Calculated properties

Compound; Space group; System; Functional; Remark; Enthalpy of formation [eV atom⁻¹]
rhombohedral Cd4Hg3S6Se; R3m, #160; -; DFT-PBEsol; -; -0.43
orthorhombic ordered Au2Al0.5Ga0.5; Pmc2_1, #26; -; DFT-PBEsol; -; -0.26
Ti4P5; I4/m; -; optB88-vdW; doubtful: it includes the strain energy of another functional's geometry; -0.97
tetragonal Cu3Ga2Sb; P4/mmm, #123; -; hybrid DFT (HSE06); doubtful: it includes the strain energy of another functional's geometry; 0.10
hexagonal CaRh5; P6/mmm, #191; -; SCAN; doubtful: it includes the strain energy of another functional's geometry; -0.08
In3Ga2SbAs4; Cm; -; PBEsol+D3; -; -0.21
hexagonal Fe6GaGe; P-6m2, #187; -; revTPSS; doubtful: it includes the strain energy of another functional's geometry; -0.16
orthorhombic Cr2RuPt; Pmmm, #47; -; RPA@r2SCAN; -; -0.11
tetragonal Zr2WGe2; P4/mbm, #127; -; LDA+SOC; -; -0.68
monoclinic InAg2Sn4; C2/m, #12; -; DFT (r2SCAN); -; 0.13
trigonal Mn6C; P-31m, #162; -; DFT (r2SCAN); -; 0.41
orthorhombic K2CuAgHf2Se6; Amm2, #38; -; SCAN; doubtful: it includes the strain energy of another functional's geometry; -1.19
MgLaPt2Al2; P-3m1; -; SCAN+rVV10; -; -1.20
tetragonal TaNbN; P4/nmm, #129; -; optB88-vdW; doubtful: it includes the strain energy of another functional's geometry; -0.98
orthorhombic B3AlSb3As; Pmm2, #25; -; SCAN+rVV10; -; 0.26
orthorhombic TiNbCo5Pt; Pmm2, #25; -; PET-OMat-S (machine-learned potential); -; -0.32
monoclinic La4IrSeS2; P2/m, #10; -; PET-OMAD-S (machine-learned potential); -; -1.71
ZrRuCoGa; F-43m; -; hybrid DFT (HSE06); doubtful: it includes the strain energy of another functional's geometry; -0.58
monoclinic Pb3S2Se; C2/c, #15; -; WC; -; -0.54
tetragonal Li3Hg2In3Se8; P-4, #81; -; DFT (LDA); doubtful: it includes the strain energy of another functional's geometry; -0.67
tetragonal MnFePb2; P4/mmm, #123; -; DFT (LDA); doubtful: it includes the strain energy of another functional's geometry; 0.78
rhombohedral Li3NbS3Se; R3m, #160; -; LAK; doubtful: it includes the strain energy of another functional's geometry; -1.33
orthorhombic Rb3NbSe2Te2; Fmm2, #42; -; optB88-vdW; doubtful: it includes the strain energy of another functional's geometry; -1.05
rhombohedral CaHfS3 (calcium hafnium sulfide); R-3, #148; -; DFT-PBEsol; -; -1.80
cubic NbAg3; Fm-3m, #225; -; SCAN; -; 0.37
hexagonal SrAg2Sn3; P6/mmm, #191; -; TPSS; -; -0.26
InGa3As2Sb2; Pmm2; -; DFT (LDA); doubtful: it includes the strain energy of another functional's geometry; -0.17
monoclinic IrCo2AgAl4; C2/m, #12; C2/m-type ordering; BEEF-vdW; doubtful: it includes the strain energy of another functional's geometry; -0.45
tetragonal Fe9Co2Pd; P4/mmm, #123; -; DFT-PBEsol; -; 0.03
rhombohedral Mn5Ga2C3; R-3m, #166; -; MACE-MPA-0 (machine-learned potential); -; -0.14
AuBiO2; C2/m; -; SevenNet-l3i5 (machine-learned potential); -; -0.73
trigonal W3VSe3Te5; P3m1, #156; -; r2SCAN+rVV10; -; -0.32